Simulation summary

crystal	system	functional	remark	calculated gap of the thin slab with its surface states (at the transition state) [eV]
β-Si3N4(0001) with OH and NH coverages of 6.0 and 6.0 nm⁻²	etch step (*N)2(*NH)Si(OH) + HF(g) → (*N)2(*NH)SiF + H2O(g) (HF replacing OH, with a neighbouring group of the surface as the proton's relay), 1.50 nm² supercell	r2SCAN+rVV10	one edge is a state of the slab's back; the saddle covers only a later part of the step; the surface is metastable, as it has a lower form	4.64